First-principles data

crystal & symmetry & case & theory & remark & result \\
\hline
amorphous In-Zn oxide (In:Zn = 2:1) & - & Zn atom (bonded to 4 O; 3.92 Å from the defect) at interstitial H (charge +1; as a hydroxyl; nearest metals Zn at 2.4 Å, Zn at 2.5 Å, Zn at 2.5 Å, In at 2.8 Å and Zn at 2.9 Å) & r2SCAN & such values missed their lab check; a learned potential made the glass & ⁶⁷Zn quadrupole coupling constant (C_Q) 13.4 MHz; asymmetry parameter η of the electric field gradient tensor 0.53 \\
Ge-topped Si(001)-2×1 surface, otherwise H-passivated & - & band of the symmetric Si-H stretch of SiH2 bonded to two Ge (one mode per cell) at the reacting site before the step SiH2* → Si* + H2(g) (bridging the two atoms of one dimer (Ge and Ge)), in-plane cell area of 2.4 nm² & PBEsol & not checked against measurements & infrared intensity I$_⊥$ (per cell, field perpendicular to the surface plane) 34 km/mol \\
non-crystalline In-Ga oxide of metal composition In:Ga = 1:2 & - & O atom (bonded to 2 In and 1 Ga; 2.11 Å from the defect) at an O vacancy (charge +2; the missing O was bonded to 1 In and 2 Ga; nearest metals In at 2.1 Å, Ga at 2.2 Å, Ga at 2.4 Å, Ga at 3.0 Å and Ga at 3.7 Å) & r2SCAN & not checked against measurements; a learned potential made the glass; includes a lasting rearrangement of the glass; without the cell's charged background, about 0.2 eV higher per unit of positive charge; with the core hole its sign may differ & O 1s binding energy shift without final-state effects, relative to the O average in the defect-free film 0.48 eV; initial-state O 1s core-level binding energy shift relative to the same atom in the defect-free structure 0.95 eV \\
NbSi$_2$ & P6$_2$22, No. 180 & Ge in solid solution, chemical-potential range limited by precipitation of the pure elements or by vacancies forming spontaneously, without other compounds as competing phases & RPBE on r2SCAN geometries & not checked against measurements & equilibrium E$_a$ for interstitial diffusion from the ground-state site, Nb-rich 4.80 eV; equilibrium E$_a$ for interstitial diffusion from the ground-state site, Si-rich 4.01 eV \\
gaseous NbF5(NMe3)⁺ & - & doublet, in loosely held pieces, cation of: pentafluoro(trimethylamine)niobium & ωB97X-D3(BJ) & - & Hirshfeld charge of the niobium atom 1.18 e; Hirshfeld q$_{min}$(F) -0.28 e; most positive fluorine Hirshfeld atomic charge -0.20 e; Hirshfeld N$_α$ − N$_β$ for the Nb atom 0.00; Hirshfeld ρ$_s$ per F atom 0.00 \\
COOH on C$_2$H$_5$/Ru(10$\bar{1}$5) at a precoverage of 5.9 C$_2$H$_5$/nm² & - & in-plane cell area 1.35 nm² & rev-vdW-DF2 & the layer rearranges into a higher form than its reference, and a lower one may exist; the layer has a lower arrangement that the search missed; the search may have missed a lower arrangement of the layer & minimum adsorbate–surface O–Ru distance 2.19 Å; minimum adsorbate–surface C–Ru distance 2.01 Å; r$_{max}$(O–C), adsorbate-internal bonds 1.34 Å; r(O–H) within the adsorbate 0.98 Å \\
non-crystalline Ga-Zn oxide of metal composition Ga:Zn = 1:1 & - & O atom (of a hydroxyl; neighbours Ga at 1.86 Å (which has 4 O), Zn at 1.97 Å (4 O); H at 0.986 Å; 0.99 Å from the defect) at interstitial H (charge +1; as a hydroxyl; nearest metals Ga at 2.4 Å, Zn at 2.4 Å, Ga at 2.7 Å, Ga at 2.7 Å and Zn at 2.9 Å), broadened by 1 eV, energy scale aligned to the experimental peak of ZnO & r2SCAN with a full core hole & such values missed their lab check; a learned potential made the glass; includes a lasting rearrangement of the glass & O K-edge onset energy (σ = 0.25 Mb) 533.92 eV; absorption-weighted mean photon energy ⟨E⟩ at the O K edge from 528 to 548 eV 539.65 eV; O K-edge absorption peak energy (single peak) 537.9 eV \\
reaction RhCp(CO)2* + O* → Rh(cyclo[CCHCHCHCH])(CO)2* + OH* on Rh(100) & - & - & RPBE//rev-vdW-DF2 & this method puts whole depositions too far uphill; an adsorbate's ring lies on the surface, and has nearly left its metal & reaction energy with each species adsorbed separately -0.81 eV \\
α-cristobalite SiO2(101) with 4.9 single silanols per nm² & - & Mo atom (in C10H26MoN3O; bonded to 3 N and O, and to O of the surface) of the adsorbed product of the step O-Mo(NtBu)2(NMe2)* + H2O → O-Mo(NtBu)(NHtBu)(NMe2)(OH)* (earlier: Mo(NtBu)2(NMe2)2 binds at O-H and loses NMe2 as HNMe2), coverage 0.61 per nm² & r2SCAN+rVV10 & the product may have lower forms & smallest bonded Mo–N distance 1.73 Å; d$_{max}$(Mo–N) 1.93 Å; Mo-O bond distance 2.13 Å; Mo–O bond length to the surface 1.96 Å; z coordinate relative to the highest non-hydrogen atom of the slab without adsorbate 1.6 Å \\
dissociation of adsorbed CF$_2$ into adsorbed CF and F on Ir(100) & - & - & harmonic transition-state theory on optB88-vdW//rev-vdW-DF2 & the same calculation in rev-vdW-DF2 missed its lab check on barriers & log10 k$_{fwd}$ (s⁻¹) at 200 °C 8.6; log10 k$_{fwd}$ (s⁻¹) at 300 °C 9.3; log10 k$_{fwd}$ (s⁻¹) at 400 °C 9.9; log₁₀(k_−1/s⁻¹), reverse step, per site with θ = 1 for each reacting adsorbate, T = 300 °C 3.5 \\
MgO & - & pair made of Al on the Mg site and F on the O site, most favourable atomic arrangement for each defect charge & HSE06 & the pair may not be bound; not checked against measurements & defect relaxation volume in charge state +2 at E$_F$ = E$_{VBM}$ 1.1 Å^3; relaxation volume in charge state +2 with the Fermi level at the conduction band minimum 21.8 Å^3; biaxial strain coefficient of the defect formation energy ((001) plane, tensile positive), lowest value over all orientations, charge state +2, Fermi energy at the valence-band edge -26 meV/%; biaxial strain coefficient of the defect formation energy ((001) plane, tensile positive), highest value over all orientations, charge state +2, Fermi energy at the valence-band edge 4 meV/%; rate of change of the formation energy with uniaxial-stress tensile strain along [110], q = +2, Fermi energy at the valence band edge, lowest value over orientations -12 meV/%; strain coefficient of the formation energy (tension positive) for uniaxial loading along [110] with free lateral relaxation, most positive over orientations, charge +2, Fermi level at E$_V$ 2 meV/% \\
Sr,Mo-codoped polar orthorhombic HfO$_2$ (Pca2₁) with 6.25% Sr and 6.25% Mo on the cation sites & - & 0 GPa, Hf$_{28}$Sr$_2$Mo$_2$O$_{64}$ quasirandom supercell, single configuration, single domain, 1-axis on the long axis, 3-axis on the polarization vector as defined from cubic fluorite & PBEsol & not checked against measurements & piezoelectric stress coefficient e$_{33}$ -1.69 C/m2; piezoelectric stress coefficient e$_{31}$ -2.37 C/m2; piezoelectric stress coefficient e$_{32}$ -1.69 C/m2; piezoelectric stress coefficient e$_{15}$ -0.29 C/m2; piezoelectric stress coefficient e$_{24}$ 0.73 C/m2 \\